First-principles data

| Crystal | Case | Functional | Remark | Isotropic hyperfine parameter a(⁶⁹Ga) [MHz] | Ga-69 dipolar hyperfine constant A_dip (A∥ = A_iso + 2A_dip) [MHz] |
|---|---|---|---|---|---|
| wurtzite gallium(III) nitride | Mn dopant on a Ga site adjacent to a S dopant on a N site, charge 0, spin 5/2, about Cs symmetry, nucleus: Ga with 4 N at 1.91 to 1.96 Å, 3.22 Å from the atom with the most spin, mean of 2 alike | DFT-HSE06 | the isotropic part lacks core polarization | 10.4 | 0.74 |